crystal, symmetry, case, functional, remark, substitution energy [eV]
MgSeO4, Pnma, "Br substituting for O (site 3 of 3), 1 in 32", GGA-PBEsol, -, 3.21
In₃Ga₃N₅As, Cm, "substitutional O impurity at the N site (ON) (site 4 of 5), substitution level 1/15", MACE-MPA-0 (machine-learned potential), -, -2.47
Ba₂ScPd₄Sb₃ (barium scandium palladium antimonide), C222, "substitutional Sr impurity at the Ba site (SrBa), substitution level 1/6", GGA-PBEsol, -, 0.03
Ta3Nb5C4, P3m1, "Hf substituting for Ta (site 1 of 3), 1 in 12", r²SCAN, -, -0.06
ordered Zr₀.₈Ti₀.₂C, C2/m, "substitutional Sc impurity at the Zr site (ScZr) (site 1 of 2), substitution level 1/12", r²SCAN+SOC, doubtful: it includes the strain energy of another functional's geometry, 0.97
SrMg₂Zn₂Ge₂ (strontium magnesium zinc germanide), R-3m, "substitutional Ga impurity at the Ge site (GaGe), substitution level 1/8", r²SCAN, doubtful: it includes the strain energy of another functional's geometry, -0.05
SrYIr₄ intermetallic, F-43m, "substitutional Ba impurity at the Sr site (BaSr), substitution level 1/4", optPBE-vdW, -, 0.87
CaNi4B, P6/mmm, "Ga substituting for B, 1 in 6", GGA-PBEsol, -, 1.27
Fe₂CoGe (iron cobalt germanide), F-43m, "substitutional Ti impurity at the Ge site (TiGe), substitution level 1/8", GGA-PBEsol, -, -0.26
Sc₃ZnAl₂ intermetallic, P4/mmm, "substitutional Li impurity at the Zn site (LiZn), substitution level 1/4", OFR2, doubtful: it includes the strain energy of another functional's geometry, 0.79
PdCuAl₂ intermetallic, Fm-3m, "substitutional Ni impurity at the Pd site (NiPd), substitution level 1/8", r²SCAN, -, 0.47
Ba2WInO6, Fm-3m, "Cs substituting for Ba, 1 in 8", SG4, doubtful: it includes the strain energy of another functional's geometry, 1.47
stannite-type Cu₂CdGeTe₄, -, "substitutional Rh impurity at the Cd site (RhCd), substitution level 1/4", vdW-DF3-opt2, -, 1.01
Cu₂AlTeSe₂, Cm, "substitutional N impurity at the Te site (NTe), substitution level 1/6", GGA-PBEsol, -, 0.87
Ti₄VN₄ (titanium vanadium nitride), I4/m, "substitutional Nb impurity at the vanadium site (Nb(V)), substitution level 1/4", r²SCAN, doubtful: it includes the strain energy of another functional's geometry, 0.12
Ba₄CaNb₃O₁₂ (barium calcium niobium oxide), Im-3m, "substitutional Zr impurity at the Nb site (ZrNb), substitution level 1/6", GGA-PBEsol, -, -2.00